Compound  Case  Method  Remark  Result
reaction SiH* → H* + Si* on Sc/Si-terminated ScSi(010) (axes c < a < b)  -  rev-vdW-DF2  not checked against measurements; the program warned about an electronic state  energy change of the surface reaction, each species adsorbed on its own -0.17 eV
reaction Mo(PhMe)2* + O* → Mo(PhMe)* + cyclo[C(CH3)(O)CHCHCHCHCH]* on Mo(110)  -  rev-vdW-DF2  this method puts whole depositions too far uphill  energy change of the surface reaction, each species adsorbed on its own -1.54 eV
amorphous HfO2 with 6.7 OH/nm²  reaction O-H* + HfI4 → O-HfI3* + HI at a full inhibitor layer of acetylacetone (enol) (bound by Hacac + OH* → C5H7O2* + H2O; 3.3 per nm²), less one molecule per cell,, 1.19 nm² supercell  optB88-vdW//r2SCAN+rVV10  not checked against measurements; one patch of a glass that a learned potential made  ΔEr for forming the adsorbed products from the non-interacting reactants -1.65 eV
*Ta(CH3O)3 → *Ta(CH3O)2 + *CH3O on the Si-terminated (10-12) facet of TaSi2  -  optB88-vdW//rev-vdW-DF2  this method puts whole depositions too far uphill; the surface itself rearranges  energy change of the surface reaction, each species adsorbed on its own -0.24 eV
transfer of one H atom from adsorbed cyclo[CH2CH2CH2CHCH] to the surface, giving cyclo[CH2CH2CHCHCH]*, on the silicon-terminated (110) facet of Mo5Si3  -  RPBE//rev-vdW-DF2  not checked against measurements  energy change of the surface reaction, each species adsorbed on its own 0.53 eV
the reaction SiCl3* → SiCl2* + Cl* on Si-terminated C49-TiSi2(021) (axes a < c < b)  -  optB88-vdW//rev-vdW-DF2  not checked against measurements  energy change of the surface reaction, each species adsorbed on its own -0.50 eV
surface dissociation step CH3CHCHC* + * → CH2CHCHC* + H* on Al/Rh-terminated RhAl(110)  -  r2SCAN+rVV10//rev-vdW-DF2  not checked against measurements  energy change of the surface reaction, each species adsorbed on its own -0.05 eV
the reaction N2H4* → 2 NH2* on Rh(111) precovered with 7.9 NH per nm²  1.01 nm² cell  RPBE//rev-vdW-DF2  not checked against measurements; the layer rearranges into a higher form than its reference, and a lower one may exist  energy change of the surface reaction, each species adsorbed on its own 0.14 eV
N(CH3)2* ⟶ CH3NCH2* + H* at the Ni-terminated (100) facet of δ-phase Ni2Si (lattice constants b < a < c)  -  optB88-vdW//rev-vdW-DF2  not checked against measurements  energy change of the surface reaction, each species adsorbed on its own 0.43 eV
clean (100)-oriented TiN surface  reaction HBpin → C6H12BO2* + H* (by C-H scission, on the surface's metal atoms; HBpin = pinacolborane), 1.16 nm² supercell  RPBE//r2SCAN+rVV10  not checked against measurements  reaction energy from the separated reactants to the adsorbed products, with the surface annealed 1.90 eV
reaction Ru(tmm)(CO)3* + O* → Ru(tmm)(CO)2* + CO2* on Ru(0001)  tmm: trimethylenemethane  r2SCAN+rVV10//rev-vdW-DF2  this method puts whole depositions too far uphill  energy change of the surface reaction, each species adsorbed on its own 0.66 eV
amorphous TiO2 with 4.1 OH per nm²  reaction O-H* + RuCpEt(CO)2 → O-Ru(C5H5)(CO)2* + C2H6 (RuCpEt(CO)2 = dicarbonyl(cyclopentadienyl)(ethyl)ruthenium), 1.46 nm² cell  rev-vdW-DF2//r2SCAN+rVV10  not checked against measurements; one patch of a glass that a learned potential made  ΔEr for forming the adsorbed products from the non-interacting reactants -1.27 eV; reaction energy from the separated reactants to the separated products -1.00 eV; reaction energy for desorption of the gaseous product 0.26 eV